First-principles data

formula & system & theory & remark & interatomic potential at 0.7 Å [eV] & interatomic potential at 0.8 Å [eV] & interatomic potential at 0.9 Å [eV] & interatomic potential at 1 Å [eV] & interatomic potential at 1.1 Å [eV] & interatomic potential at 1.2 Å [eV] \\
\hline
pair of neutral H and K atoms in vacuum & pair energy minus the sum of the isolated-atom energies, lowest state found & scalar-relativistic CCSD(T) & not checked against measurements & 26.95 & 17.93 & 12.42 & 8.652 & 5.963 & 3.950 \\